DFT results

A neutral lead vacancy (V_Pb) (next to 2 Se and 4 Te) in Pb₇S₂Se₂Te₃ (space group P-1, triclinic) (vs. pure elements, 28 atoms/cell) was studied in HSE (remark: doubtful: it includes the strain energy of another functional's geometry), where its defect formation enthalpy ΔHf equals 2.46 eV.

Within MS-PBEl, PtCu3Al4 (space group Im-3m) is found to have a reflectance at 589 nm of 68.05 %, a RI at 589 nm of 3.022, a k (589 nm) of 4.654, a RI at 193 nm of 1.502 and a k (193 nm) of 2.027.

Cu₂BiO₄ (space group I4₁/a, tetragonal) was studied in vdW-DF-cx, where its DOS near EF (about ±0.4 eV) equals 0.473 states/eV per atom, its degree of spin polarisation around EF equals 1.50 % and its maximum local spin moment equals 0.021 μ_B.

Within GGA-PBEsol, a gallium atom occupying an aluminum lattice site (Ga_Al) (next to 6 Al, 2 Cu and 6 Ni) in CoNi₃Cu₂Al₆ (space group Amm2, orthorhombic) (substituted fraction x = 1/12) is found to have a substitution energy E_sub of 0.48 eV.

V substituting for W (site 3 of 4) in Ta2W3 (space group P4/mmm) (1 in 24) was studied in PET-OMAD-S (machine-learned potential), where its substitution energy E_sub equals -0.02 eV.

Within r²SCAN, a rhodium atom occupying a platinum lattice site (Rh_Pt) in MnP-type platinum monosilicide (x_Rh = 6.25%) is found to have a lattice parameter a of 5.589 Å, a b-axis lattice constant of 3.598 Å, a lattice constant c of 5.961 Å, a mean distance between the dopant and its 10 nearest neighbours of 2.643 Å and a volumetric strain based on volume per atom of -0.625 %.

Sc₃Ir₂Zn(101) (space group P4/mmm, tetragonal) (slab thickness = 12.1 Å) was studied in HSE (remark: doubtful: it includes the strain energy of another functional's geometry), where its E_surf equals 2.13 J m-2.

Within r²SCAN, SrRhCoSi2 (space group I-4m2) is found to have a formation energy from the elements of -0.70 eV atom⁻¹.

Mg2MnI6 (space group P-31m) was studied in r2SCAN+rVV10 (remark: doubtful), where its electron effective mass equals 1.36 m_0.

Within r²SCAN, a neutral Al vacancy (next to 6 Al and 6 Ga) in Ga5Al7 (space group C2/m) (36-atom cell) is found to have a DOS near EF (about ±0.4 eV) of 0.357 states/eV per atom.

Within GGA-PBEsol, Fe₃Al₂B₂(100) (space group Cmmm, orthorhombic) (slab thickness = 4.3 Å) is found to have a nearest-neighbor distance averaged over all atoms of 2.082 Å, a film thickness measured between the outermost atomic centers of 2.976 Å and a smallest interatomic separation of 1.741 Å.

Within HSE, AuAl(100) (space group Pnma, orthorhombic) (slab thickness = 9.3 Å) is found to have a calculated bandgap energy of 0.00 eV. Measurements on bulk AuAl (monoclinic B31, P21/m) find a band gap of 0 eV (metallic, no gap).

Within optB88-vdW, V₂Se₃SH₂ (space group Pm, monoclinic) is found to have a cell volume per atom of 15.1 Å^3/atom.

Pt₂CuIn₄(11-20) (space group R-3m, rhombohedral) (slab thickness = 6.4 Å) was studied in r2SCAN+SOC (remark: doubtful: it includes the strain energy of another functional's geometry), where its E_surf equals 0.96 J m-2.

Within HSE, Ge substituting for Ta in Ta2N (space group P-31m) (1 in 18) is found to have a DOS near EF (about ±0.4 eV) of 0.259 states/eV per atom.

Within r²SCAN, the (001) surface of TiTaMo2 (space group Cmcm) (6.7 Å film) is found to have an E_surf of 2.56 J m-2.

Cs₃KHf₄Te₈ (space group R3m, rhombohedral) was studied in HISS, where its cell volume per atom equals 33.2 Å^3/atom.

Within LDA, the (010) surface of KAuCl2 (space group C2/m) (14.8 Å film) is found to have an ionization potential (IP) of 5.92 eV.

A neutral Zn vacancy (site 3 of 3) in Sr5Zn6 (space group Cmmm) (33-atom cell) was studied in r2SCAN+SOC, where its DOS near EF (about ±0.4 eV) equals 0.818 states/eV per atom.

A cadmium atom occupying a palladium lattice site (Cd_Pd) (next to 7 Ge and 1 Pd) in Pd₃Ge₄ (space group R-3m, rhombohedral) (substituted fraction x = 1/12) was studied in PET-OMat-S (machine-learned potential), where its substitution energy E_sub equals 1.52 eV.

A neutral vanadium vacancy (Vac_V) (next to 2 C and 4 N) in Ti₄V₃C₂N₅ (space group P-1, triclinic) (supercell of 28 atoms) was studied in r²SCAN, where its DOS near EF (about ±0.4 eV) equals 0.368 states/eV per atom.

Within r²SCAN, Be₂Si₂AsP₃ (space group C2, monoclinic) is found to have a bulk elastic modulus of 96 GPa.

A tellurium atom occupying a phosphorus lattice site (Te_P) in ZrIrP (space group Pnma, orthorhombic) (substituted fraction x = 1/8) was studied in OFR2, where its DOS near EF (about ±0.4 eV) equals 0.340 states/eV per atom.

Within GGA-PBEsol, BaGa₅ (space group P6/mmm, hexagonal) is found to have a formation energy from the elements of -0.31 eV atom⁻¹.